Formula, Symmetry, Case, Theory, Remark, Result
4H-silicon carbide, "P6₃mc, no. 186", "complex formed by a substitutional Be impurity at the Si site and a H interstitial, 4H polytype, charge -1, on the Si site with 4 C at 1.89 to 1.90 Å, atom: C with 1 H at 1.08 Å and 3 Si at 1.86 Å, 1.1 Å from the defect", r2SCAN, -, ground-state Bader charge of C -2.00 e; change in C Bader charge relative to the perfect crystal 0.73 e
Mo(110) with half a monolayer of O adsorbed at three-fold hollows in a (2×1) pattern, -, "C atom (in C9H21O3Ti; bonded to H, O and 2 C; one of 3 alike) of reacted Ti(OiPr)4 (split into C9H21O3Ti (on Mo and O) and C3H7O (on Mo)), adsorbate coverage of 0.55 per nm²", r²SCAN on r²SCAN+rVV10 geometries, other products may be lower, "ground-state Bader charge of C 0.49 e; Bader charge on C in the core-hole state, including the charge of the hole -0.58 e; ΔN_Bader of the adsorbate (core-hole state minus ground state, overestimates charge transfer) 0.44; CLS_max − CLS_min for C 1s over like atoms (initial state) 0.09 eV"
bare GaAs(110), -, "C atom (bonded to 3 H and Si; one of 6 alike) of intact adsorbed SiMe3(NHSiMe3), coverage 0.74 per nm²", r²SCAN on r²SCAN+rVV10 geometries, -, "ground-state Bader charge of C -0.72 e; Bader charge on C in the core-hole state, including the charge of the hole -1.42 e; ΔN_Bader of the adsorbate (core-hole state minus ground state, overestimates charge transfer) 0.13; CLS_max − CLS_min for C 1s over like atoms (initial state) 0.17 eV"
hydroxylated α-Al₂O₃(0001) surface with 15.3 bridging OH groups per nm², -, "C atom (in C5CrO5; bonded to O and Cr; one of 5 alike) of the adsorbed product of the step Cr(CO)6 → Cr(CO)5* + CO, adsorbate coverage of 0.73 per nm²", r²SCAN on r²SCAN+rVV10 geometries, the product may have lower forms, ground-state Bader charge of C 0.91 e; CLS_max − CLS_min for C 1s over like atoms (initial state) 0.41 eV
clean (001)-oriented monoclinic HfO₂ surface, -, "C atom (in C4H13N2Si; bonded to 3 H and N; one of 4 alike) of reacted SiH(NMe2)3 (split into C4H13N2Si (on Hf and O) and C2H6N (on Hf)), adsorbate coverage of 0.95 per nm²", r²SCAN on r²SCAN+rVV10 geometries, "the surface is metastable, as it has a lower form; other products may be lower", "ground-state Bader charge of C 0.48 e; Bader charge on C in the core-hole state, including the charge of the hole -0.75 e; ΔN_Bader of the adsorbate (core-hole state minus ground state, overestimates charge transfer) 0.14; CLS_max − CLS_min for C 1s over like atoms (initial state) 0.46 eV"
pristine β-Si₃N₄(101̄0), -, "C atom (in C5H7O2; bonded to 3 H and C; one of 2 alike) of reacted acetylacetone (enol) (split into C5H7O2 (on Si) and H (on N)), adsorbate coverage of 0.76 per nm²", r²SCAN on r²SCAN+rVV10 geometries, "other products may be lower; less sure, as electrons probably drifted into a level that the hole pulls down", "Bader charge on C in the core-hole state, including the charge of the hole -1.16 e; ΔN_Bader of the adsorbate (core-hole state minus ground state, overestimates charge transfer) 0.39"
bare AlN(10-10), -, "C atom (in C2H6N; bonded to 3 H and N; C-N 1.43 Å) of reacted ZrCp(NMe2)3 (split into C9H17N2Zr (on Al and N) and C2H6N (on Al)), coverage 0.59 per nm²", r²SCAN on r²SCAN+rVV10 geometries, other products may be lower, "ground-state Bader charge of C 0.32 e; Bader charge on C in the core-hole state, including the charge of the hole -0.79 e; ΔN_Bader of the adsorbate (core-hole state minus ground state, overestimates charge transfer) 0.17"
hydroxylated monoclinic ZrO₂(1̄11) surface (4.5 bridging OH/nm²), -, "C atom (in C5H5Zr; bonded to H, 2 C and Zr; one of 5 alike) of the adsorbed product of the step O-H* + (O)2Zr(C5H5)(NMe2)* → (O)3Zr(C5H5)* + HNMe2 (earlier: ZrCp(NMe2)3 binds at O-H and loses NMe2 as HNMe2, then the grafted group loses NMe2 as HNMe2 to another O-H), adsorbate coverage of 0.75 per nm²", r²SCAN on r²SCAN+rVV10 geometries, the product may have lower forms, "ground-state Bader charge of C -0.21 e; Bader charge on C in the core-hole state, including the charge of the hole -1.27 e; ΔN_Bader of the adsorbate (core-hole state minus ground state, overestimates charge transfer) 0.22"